Simulation summary

scission of the Si-N bond of SiF3-N(SiH3)2 (a Si3N4 model cluster) by H2PO4⁻ in aqueous solution, associative attack at 1 molar etchant, with 3 more water molecules included explicitly; r2SCAN-D4/SMD//B3LYP-D4 (remark: this method missed its lab check; the vibrations don't confirm a saddle); Gibbs energy of the fifth transition state relative to the separated reactants (H transfer, 25 °C): -15.2 kJ/mol